First-principles data

## Mn at the (21-31) twin GB in Ru (hcp), taking the place of ruthenium atoms, 3.21 solute atoms per square nanometre
PBEsol + Landauer transport results
remark: the same calculation in r2SCAN missed its lab check on pure metals' clean boundaries; the functionals differ widely on the added resistance; what a magnetic solute adds depends strongly on the functional; may not be converged
additional specific resistance due to the solute: 0.049 fΩ m²
area-specific resistance: 0.816 fΩ m²
mean electron reflection probability: 55.1 %
area-normalized Landauer conductance: 0.6761 ×10¹⁵ S/m²

## gas-phase dissociative ionization e⁻ + PMe2(NiPr2) → PMe(NiPr2)⁺ + CH3 + 2 e⁻
B2GP-PLYP-D3(BJ)//ωB97X-D3(BJ) results
remark: not checked against measurements
thermochemical threshold at 0 K: 8.74 eV

## 0°-twist heterobilayer with CdCl2 above GaSe shifted laterally from AbbA BcA to AbbA CaB stacking, site order bottom to top, uppercase = anion, coherently strained layers
DFT-LDA results
remark: not checked against measurements
peak interlayer shear stress (out of AbbA CaB stacking): 255 MPa

## a-SiO2 (4.1 OH/nm²), F atom (in a molecule with no bond to the surface; bonded to C; one of 6 alike) of intact adsorbed hexafluoroacetylacetone (enol), coverage = 0.69/nm2
PBEsol ΔSCF on r2SCAN+rVV10 geometries results
remark: not checked against measurements; one small patch, and a learned potential made the glass; the surface is metastable, as it has a lower form
core-level F 1s binding-energy shift relative to F bonded to C in gaseous Hhfac, a mean over 6 such atoms: -0.56 eV

## aqueous-phase peracetic acid oxidation of the Si-Ge bond in a Si(OH)F2-GeH3 cluster representing SiGe, 3 extra explicit H2O, [etchant] = 1 M, multistep oxidation pathway
ωB97M-V/SMD//B3LYP-D4 results
remark: this method missed its lab check
Gibbs free energy of association of the separated reactants into the reactant complex at 25 °C: 21.5 kJ/mol
ΔG_TS1 referenced to the separate reactants (Si–O bond making and H transfer, T = 25 °C): 48.8 kJ/mol
Gibbs free energy change for forming the intermediate adduct from the separated reactants at 25 °C: 31.4 kJ/mol
ΔG(TS2) vs. separated reactants (Ge–O forming, Si–Ge and O–O breaking, 25 °C): 63.0 kJ/mol
ΔGPC relative to isolated reactants (T = 25 °C): -460.8 kJ/mol

## diamond cubic Si, Au–Te complex (AuSi–TeSi), minimum-energy configuration at every charge state
HSE results
remark: the spin is unsure
charge-state +1 relaxation volume, Fermi level pinned to the valence band edge: 15.8 Å³
trace of the relaxation volume tensor for q = +1, EF at the CBM: 13.0 Å³
minimum dE_f/dε over defect orientations for biaxial tensile strain in the (001) plane, q = +1, EF at the VBM: -213 meV/%
biaxial strain coefficient of the defect formation energy ((001) plane, tensile positive), highest value over all orientations, charge state +1, Fermi energy at the valence-band edge: -76 meV/%
strain sensitivity of the defect formation energy under [110] uniaxial tensile stress, signed minimum over orientations (q = +1, Fermi level at VBM): -135 meV/%
upper limit over orientations of the formation energy vs. tensile strain slope, uniaxial stress along [110], charge +1, Fermi energy at the valence band edge: 17 meV/%

## amorphous La2Si2O7 network, one H2O molecule
PBE0-D3(BJ) on r2SCAN+rVV10 geometries results
remark: not checked against measurements; a learned potential made the glass; for the intact gas, which may also react with the glass; in some cells counted from a lower form of the glass, or a lower site may be missing, or the energy may include a settling of the glass
binding energy at the deepest site in the host (free gas as zero, negative if bound, median across 5 cells): -1.01 eV

## zinc blende GaAs, Cu–Li complex (Cu_Ga–Li_i), charge -1, C3v symmetry, local vibrational mode: the highest of 2, mainly a stretch of Cu-Li
r²SCAN results
fractional contribution of the defect's lithium atom to the kinetic energy of the mode: 0.88
kinetic energy fraction of the mode localized on a Cu neighbor at 2.40 Å from the defect Li: 0.07
angle of the mode eigenvector to a ⟨111⟩ axis at the defect's lithium atom: 0 °

## β-Si3N4(0001) (NH2: 6.0 nm⁻², NH: 6.0 nm⁻²), band of the twist of NH2 bonded to Hf and Si (mixed with the rock of NH2 bonded to Hf and Si; the lower in wavenumber of 2 such; 2 modes per cell) at the reacting site after the step N-HfCl3* + N2H4 → N-HfCl2(NHNH2)* + HCl (earlier: HfCl4 binds at N-H and loses Cl as HCl), 1.5 nm² surface cell
GGA-PBEsol results
remark: not checked against measurements; the product may have lower forms
IIR per cell (E ⊥ surface): 1.7 km/mol

## bare CoSi2(111), ending in a Si-Co-Si trilayer, intact adsorbed AlMeCl2, coverage 0.91 per nm²
r2SCAN on r2SCAN+rVV10 geometries results
remark: at best metastable, as a reacted form is lower
adsorbate-modified work function: 4.99 eV

## rock salt Al0.75Sc0.25N with As on 8.33% of the anion sites, stress-free, Al36Sc12N44As4 SQS supercell, one configuration
HSE06 on r2SCAN+rVV10 geometries results
remark: not checked against measurements
VBM relative to wurtzite, aligned at the anions: 0.71 eV
CBM relative to wurtzite CBM (aligned at the anions): 0.05 eV

## AlCl2 adsorbed on Rh(100)
rev-vdW-DF2 results
remark: some starts fell apart, so it may be short-lived
shortest Al–Rh bond length between adsorbate and surface: 2.56 Å
shortest Cl–Rh bond length between adsorbate and surface: 2.41 Å
longest intra-adsorbate Al-Cl bond length: 2.31 Å

## transition state of sulfur in-diffusion at the aluminum-terminated Al3Ti(110) surface, sulfur at 1.4 atoms/nm², between the lowest-energy surface site and the lowest-energy site 2.15–5 Å deep
rev-vdW-DF2 results
remark: the saddle leads to a state with a displaced host atom
lower of the two S vibrational frequencies perpendicular to the path (host atoms fixed): 257 cm^-1
vibrational wavenumber of S in the frozen host (upper of two modes normal to the path): 371 cm^-1

## corundum (Al2O3), F–La complex (FO–LaAl), charge 0, spin 1/2, about C1 symmetry, nucleus: Al with 5 O at 1.78 to 2.07 Å, 2.79 Å from the atom with the most spin
PBEsol on HSE06 geometries results
remark: this charge is never the stable one; the isotropic part lacks core polarization
²⁷Al isotropic hyperfine coupling constant: 80.8 MHz
²⁷Al dipolar hyperfine coupling b (A∥ = a_iso + 2b): 5.09 MHz

## amorphous indium zinc oxide with an atomic In:Zn ratio of 1:3, O atom (neighbours Zn at 1.87 Å (which has 4 O), Zn at 1.92 Å (4 O), Zn at 1.96 Å (4 O); 3.88 Å from the defect) at an O vacancy holding one H (charge -1; as H on metal; the missing O was bonded to 1 In and 3 Zn; nearest metals In at 1.5 Å, Zn at 1.8 Å, Zn at 1.9 Å, Zn at 2.2 Å and In at 3.3 Å)
LAK ΔSCF on r2SCAN geometries results
remark: not checked against measurements; a learned potential made the glass; it may ionize in a larger cell; metals trap two of the electrons, and in HSE06 such forms are almost never as stable as charge +1; without the cell's charged background, about 0.2 eV higher per unit of positive charge
ΔEB(O 1s) with respect to the pristine-film O average: -0.76 eV

## TiB2 (space group P6/mmm, hexagonal), Sc replacing Ti (ScTi)
r²SCAN results
QTAIM atomic charge q(Sc): 1.52 e
atomic magnetic moment of scandium: 0 Bohr magnetons
Ω_rel: 3.7 Å³
minimum Sc-B distance: 2.40 Å
minimum Sc-Ti distance: 3.03 Å